Calculated properties

Calculations on CsTlHgS2 in #13 with GGA-PBEsol yield a volume of 34.0 Å³/atom.

Calculations on Y6In3PN2 in #12 with HSE06 hybrid DFT yield an energy of formation of -1.13 eV/atom.

Calculations on Ca2IrZnC in #123 with GGA-PBEsol yield a bulk modulus of 82 GPa.

Calculations on CaOBr in #12 with MACE-MPA-0+D3(BJ) (machine-learned potential) yield an energy of formation of -2.32 eV/atom.

Calculations on Nb (+1% isotropic strain within the (001) plane) with SG4 yield a resistivity times mean free path, ρλ (in the basal plane) of 3.907 10⁻¹⁶ Ω m², a resistivity times mean free path, ρλ (along c) of 3.798 10⁻¹⁶ Ω m², an energy relative to the unstrained cell of 2.468 meV/atom and a mean in-plane stress, positive in tension of 2.353 GPa.

Calculations on Na2AlI3 in Immm with DFT-LDA yield a hole mass (harmonic mean over directions) of 0.382 m_e.

With r2SCAN meta-GGA, we obtain for SrAgGa in #44 a phonon-limited resistivity at 300 K of 37.0 μΩ cm.

Calculations on Fe2Al in #140 with HISS yield a density of states within about 0.2 eV of the Fermi level of 0.243 states/eV per atom, a spin polarisation near the Fermi level of 3.59 % and a largest spin moment on one atom of 3.054 μB.